- ordered Ca₂Ge₀.₅Si₀.₅O₄ (space group F-43m, #216), (210) surface: DFT-r2SCAN surface energy 1.1 J/m²
- manganese rhodium germanide (MnRhGe) (space group Ima2, #46): DFT-r2SCAN spin polarisation of the current, negative for the minority spin 26 %, lowest plasma frequency of any direction 2.09 eV, highest plasma frequency of any direction 3.22 eV, resistivity times mean free path 26.8 10⁻¹⁶ Ω m², resistivity times mean free path, along the best axis 16.6 10⁻¹⁶ Ω m², resistivity times mean free path, along the worst axis 46.7 10⁻¹⁶ Ω m²
- disodium cyanamide (Na₂CN₂) (space group C2/m, #12), (20-1) surface: DFT-r2SCAN surface energy 0.4 J/m²
- barium gallate (BaGa₂O₄) (space group P6₃22, #182), (0001) surface: r2SCAN+rVV10 (remark: from the mean of two faces 1.1 eV apart; about 0.3 eV more on a face of like energy; the crystal distorts in a learned potential) semilocal electron affinity 2.53 eV, semilocal ionisation energy 6.15 eV
- ordered MgSe₀.₇₅S₀.₂₅ (space group R3m, #160): the study of doping limits (r2SCAN+rVV10, against HSE06's band edges) n-type doping limit below the conduction-band bottom -0.66 eV, p-type doping limit above the valence-band top 0.36 eV
- Gd3In (space group Pm-3m): DFT-r2SCAN largest atomic moment 7.54 μB, magnetisation 2.32 T, size of the spin polarisation at Fermi level 34 %, lead of parallel spins over the best other order 30 meV per magnetic atom
- ThSc3P4 (space group Cmmm): r2SCAN+rVV10 formation energy -1.7 eV per atom
- Li₄Pd₃Ga intermetallic (space group Immm, #71): DFT-r2SCAN mean energy of a set of vacancies 0.68 eV